Simulation summary

Calculations on Si replacing one Ge atom in isolated 1L puckered GeS with r2SCAN+rVV10 yield a favoured charge state q for EF in the middle of the gap of 0.00 e.